First-principles data

InGaZnO₄ in the amorphous phase, O atom (neighbours Ga at 1.85 Å (which has 4 O), Zn at 1.87 Å (3 O), Zn at 1.95 Å (4 O); 3.82 Å from the defect) at an O vacancy holding one H (charge +1; as H on metal; the missing O was bonded to 2 In and 1 Zn; nearest metals In at 2.0 Å, In at 2.2 Å, Zn at 2.6 Å, Ga at 3.4 Å and Ga at 3.6 Å); HSE06 on r2SCAN geometries (remark: such values missed their lab check; a learned potential made the glass; includes a lasting rearrangement of the glass); ¹⁷O quadrupolar coupling constant C_Q 4.46 MHz; asymmetry parameter η of the electric field gradient tensor 0.18